DFT results

Formula; System; Method; Remark; Segregation energy at the most stable site, relative to a substitutional site in bulk TiSi2 (negative = favorable segregation) [eV]
Ti-site Mo at the (011) twin boundary in the C54 phase of TiSi2; area per solute 1.13 nm², axis convention a < b < c; RPBE; not checked against measurements; 0.06